First-principles data

[rev-vdW-DF2] TaCl* + NH* formation from Ta(NH)Cl* on the (10-11) plane of ε-TaN with a terminating N layer (remark: the saddle has no imaginary mode on a rigid slab): Ta-N distance in the transition state (breaking bond) = 3.21 Å, net Bader charge on the adsorbate in the transition state = -0.34 e, zero-point correction to the forward barrier = -0.02 eV